{"formula": "KMnCl3", "sg": "No. 11", "xc": "HSE06", "remark": "not the ground state", "a-axis lattice constant [Å]": 7.534, "unit-cell parameter b [Å]": 5.287, "c-axis lattice parameter [Å]": 8.557, "density [g/cc]": 2.064, "mean nearest-neighbour (NN) spacing [Å]": 2.530, "conventional unit-cell parameter β [degrees]": 108.9, "measured": "KMnCl3 (tetragonal perovskite): density 2.67 g/cm³ (flotation in toluene)"}
{"formula": "TiMnO4", "sg": "No. 66", "xc": "r2SCAN", "a-axis lattice constant [Å]": 5.385, "unit-cell parameter b [Å]": 8.626, "c-axis lattice parameter [Å]": 5.601}
{"formula": "ThIrBi", "case": "slab cut parallel to the (110) plane, about 7 Å thick", "xc": "PBEsol", "a-axis lattice constant [Å]": 4.787, "unit-cell parameter b [Å]": 6.770, "mean nearest-neighbour (NN) spacing [Å]": 2.827, "thickness excluding van der Waals radii [Å]": 5.115}
{"formula": "TiTaNb2Co8", "sg": "No. 156", "xc": "r2SCAN", "remark": "doubtful", "a-axis lattice constant [Å]": 4.780, "c-axis lattice parameter [Å]": 7.773}
{"formula": "Y2Pt3AlSi4", "sg": "P-4m2", "xc": "r2SCAN", "a-axis lattice constant [Å]": 4.057, "c-axis lattice parameter [Å]": 10.43}
{"formula": "InAl5N5P", "sg": "No. 8", "xc": "r2SCAN", "a-axis lattice constant [Å]": 12.10, "unit-cell parameter b [Å]": 3.272, "c-axis lattice parameter [Å]": 7.893}
{"formula": "ordered LaAs0.8Sb0.2", "sg": "No. 71", "case": "Ge_As center (site 1 of 2), 1 in 12", "xc": "r2SCAN", "a-axis lattice constant [Å]": 4.427, "unit-cell parameter b [Å]": 6.290, "c-axis lattice parameter [Å]": 22.23, "doped-site bond distance d_avg, averaged over the 6 nearest neighbours [Å]": 3.154, "atomic volume change ΔΩ/Ω0 [%]": 0.182}
{"formula": "Ti2VFe", "sg": "No. 123", "xc": "r2SCAN", "a-axis lattice constant [Å]": 2.945, "c-axis lattice parameter [Å]": 6.411}
{"formula": "Cs2RuO2Cl4", "sg": "No. 139", "xc": "HSE06", "a-axis lattice constant [Å]": 7.458, "c-axis lattice parameter [Å]": 9.944, "density [g/cc]": 3.246, "mean nearest-neighbour (NN) spacing [Å]": 2.439, "minimum interatomic distance [Å]": 1.693}
{"formula": "Mn4RuCo3", "sg": "No. 47", "xc": "PBEsol", "a-axis lattice constant [Å]": 2.842, "unit-cell parameter b [Å]": 4.042, "c-axis lattice parameter [Å]": 8.060}
{"formula": "Pd6AgSb", "sg": "No. 123", "case": "Li_Ag center, 1 in 4", "xc": "r2SCAN", "a-axis lattice constant [Å]": 5.574, "c-axis lattice parameter [Å]": 4.043, "doped-site bond distance d_avg, averaged over the 12 nearest neighbours [Å]": 2.786, "atomic volume change ΔΩ/Ω0 [%]": -0.705}
{"formula": "GeSb4S7", "sg": "P-3m1", "xc": "rev-vdW-DF2", "a-axis lattice constant [Å]": 3.895, "c-axis lattice parameter [Å]": 21.45}